With RPBE, we obtain for interstitial F at the Σ5 (210)[001] symmetric tilt grain boundary in NiAl with the CsCl structure (1 solute atom per 0.73 nm²) (remark: not checked against measurements) a minimum segregation energy over all sites, referenced to an interstitial site in bulk NiAl (negative = attractive) of -1.90 eV. With r2SCAN, we obtain for O in an interstitial site at the NiAl(110)–Ru(0001) coincidence boundary (lowest-energy interstice, 1 solute/0.93 nm², 8:15 surface cells, 30° twist, -0.2% and -2.2% strain in Ru) (remark: not checked against measurements; an idealized interface, with no sites tried inside the Ru) a solute segregation energy from a bulk interstitial position in NiAl (negative for binding) of -0.72 eV.